r²SCAN predicts that a neutral O vacancy in Tl2Ru2O7 (Fd-3m) has a change in net spin moment caused by a single vacancy of 0.01 μ_B.

r²SCAN gives a neutral N vacancy defect in hexagonal Be₃Ta₂N₄ (beryllium tantalum nitride) (P6₃/mmc, No. 194) a change in net spin moment caused by a single vacancy of 1 μ_B.

r²SCAN+U predicts that a neutral O vacancy defect in monoclinic FeGa(AsO₄)₂ (C2/m, No. 12) has a change in net spin moment caused by a single vacancy of 0.00 μ_B.

r²SCAN gives a neutral Hf vacancy defect in hexagonal Hf-Pt compound HfPt₃ (P6₃/mmc, No. 194) a change in net spin moment caused by a single vacancy of 0.00 μ_B.

r²SCAN+U predicts that a neutral O vacancy defect in monoclinic MnAs₂O₄ (C2, No. 5) has a change in net spin moment caused by a single vacancy of 0.00 μ_B.

r²SCAN predicts that a neutral Al vacancy defect in trigonal PaAlC₂ (protactinium aluminum carbide) (P3m1, No. 156) has a change in net spin moment caused by a single vacancy of 1 μ_B.

r²SCAN predicts that a neutral O vacancy defect in monoclinic CuScW₂O₈ (copper scandium tungsten oxide) (C2/c, No. 15) has a change in net spin moment caused by a single vacancy of 0.00 μ_B.

r²SCAN predicts that a neutral S vacancy defect in tetragonal NaBa₂Sr₂SiS₄ (P4̄2m, No. 111) has a change in net spin moment caused by a single vacancy of 0.00 μ_B.

r²SCAN predicts that a neutral N vacancy defect in rhombohedral Mo₆Ni₃GaN₂ (molybdenum nickel gallium nitride) (R32, No. 155) has a change in net spin moment caused by a single vacancy of 0.00 μ_B.

PBEsol gives a neutral N vacancy defect in cubic CaZr₂₀Nb₆N₂₇ (calcium zirconium niobium nitride) (Fm3̄m, No. 225) a change in net spin moment caused by a single vacancy of 0.00 μ_B.

r²SCAN gives a neutral In vacancy in Hf3Pt3In2Sb (Imm2) a change in net spin moment caused by a single vacancy of 0.00 μ_B.

HSE06 predicts that a neutral O vacancy defect in LuAP (LuAP) has a change in net spin moment caused by a single vacancy of 0.00 μ_B.